{"formula": "low-density amorphous InGaZnO4 (5.53 g/cm³)", "case": "O atom (bonded to 2 Ga and 1 Zn; 3.38 Å from the defect) at an O vacancy holding one H (charge +1; as H on metal; the missing O was bonded to 1 Ga and 3 Zn; nearest metals Ga at 1.9 Å, Zn at 2.1 Å, Zn at 2.7 Å, Zn at 3.3 Å and Zn at 3.4 Å)", "xc": "DFT (r2SCAN)", "remark": "such values missed their lab check; a learned potential made the glass", "C_Q(¹⁷O) [MHz]": 5.36, "η_Q": 0.16}